DFT results

Task: estimate the PBEsol+DMFT result for the point defect $\mathrm{Ti_{Ga}}$ in D03 GaFe$_{3}$ (1 out of 8).
Answer: largest lasting moment of a d shell in the paramagnet 2.426 μB and largest instantaneous moment of a d shell 2.679 μB

Q: What does MACE-MPA-0 (machine-learned potential) give for the neutral point defect $\mathrm{O_{i}}$ in SnCa$_{3}$Se$_{4}$ (space group No. 65) (32-site supercell, all Δμ = 0 relative to the elemental phases)?
A: The formation energy is -1.3 eV.